formula	space group	system	method	result
MnLa$_{2}$BaS$_{5}$	No. 140	-	DFT-r2SCAN	relative change in cell parameter a (%) for a relative volume change of 1% 0.33; percent c-axis strain at 1% volumetric strain 0.34
ScK$_{3}$P$_{2}$	No. 72	T/K = 300	r²SCAN+rVV10	median mean free path of heat-carrying phonons 9.7 nm; v$_{median}$ of heat-carrying phonons 2.1 km s⁻¹; median heat-carrier lifetime 5.0 ps